bare Ir(111) slab, Cl atom (bonded to Si) of intact adsorbed SiCl4, surface coverage 0.98 nm⁻² by PBEsol ΔSCF on r2SCAN+rVV10 geometries (remark: its lab check passed, but had no case like this; at best metastable, as a reacted form is lower; a charge-transfer final state, so the main line may lie higher) => binding energy of the Cl 2p3/2 photoemission line (zero at the Fermi level, calibrated using one measured line) 198.77 eV